Calculated properties

At the RPBE//r2SCAN+rVV10 level, the reaction Zr(hfac)3* + F* + Hhfac(g) → Zr(hfac)4* + HF(g) at a top Zr atom (originally bonded to 6 F; already out on the surface, 6.4 Å from its lattice site) on m-ZrO₂(1̄11) fluorinated to 18.0 F per nm² (in a rebuilt form of the surface, 1.33 nm² cell) (remark: not checked against measurements; crowded by its periodic images; the last uptake includes an O atom's return to its site; the surface has many rebuilt forms, and lower ones may exist; the surface is metastable, as it has a lower form) shows a reaction energy for uptake of the ligand of 1.87 eV.

At the HSE06-D3(BJ)//r2SCAN+rVV10 level, the reaction Al(OiPr)2* + F* + iPrOH(g) → Al(OiPr)3* + HF(g) at a top Al atom (originally bonded to 6 F) on 6-coordinate surface site on α-AlF₃(011̄2) (1.92 nm² cell) (remark: not checked against measurements; a state may be metastable) shows a reaction energy for uptake of the ligand of 1.23 eV.